Calculations on AsBr2Ca3Cl (P4/mmm, tetragonal) with PBEsol yield a lowest q = 0 optical phonon frequency ν_opt (minus sign if imaginary) of 35.57 1/cm, an average high-frequency dielectric constant of 5.091, a mean long-wavelength refractive index of 2.256 and a double refraction (ne − no) of 0.055. With r²SCAN, we obtain for LaNi2B2 (C2/c) a mean distance between the lanthanum site and the 18 closest atoms of 3.092 angstrom. Calculations on Nb2W5 (R-3m) with HSE12s yield a mean density of states in a window of roughly ±0.2 eV centred on EF of 0.356 states/eV per atom. With rVV10, we obtain for HfS2Te2Zr (P3m1, trigonal) a lowest q = 0 optical phonon frequency ν_opt (minus sign if imaginary) of 16.59 1/cm. Calculations on Ca3O7Sn2 (Cmmm, orthorhombic) with PBEsol yield an enthalpy of formation of -2.1 eV atom⁻¹. With MACE-MPA-0 (machine-learned potential), we obtain for Au2Ba4O6S2Sr (C2/m, monoclinic) an enthalpy of formation of -1.8 eV atom⁻¹. Calculations on Ca3N6W2 (I4/mmm, tetragonal) ((001)-plane biaxial strain: -1.2%) with PET-MAD-S 1.6 (machine-learned potential) (remark: without LO-TO splitting) yield a highest Γ-point phonon frequency of 899 1/cm. With BEEF-vdW, we obtain for SrHgSn (P63mc) (+2% uniaxial strain along [0001]) a cell volume per atom of 31 Å^3/atom. With SCAN, we obtain for PdTiZr (P4/nmm, tetragonal) a mean density of states in a window of roughly ±0.2 eV centred on EF of 0.774 states/eV per atom. Calculations on CaRuSi2Zn (I-4m2, tetragonal) with r2SCAN-L yield a mean density of states in a window of roughly ±0.2 eV centred on EF of 0.518 states/eV per atom. With LDA, we obtain for Hg4SeTe3 (P-4m2, tetragonal) a lowest q = 0 optical phonon frequency ν_opt (minus sign if imaginary) of 16.38 1/cm. With rigid-ion Morse (force field), we obtain for pyrochlore-type scandium disilicate ((111)-plane biaxial strain: -2%) a strain energy of 1.991 meV per atom and an average in-plane stress (tensile positive) of -1.771 GPa.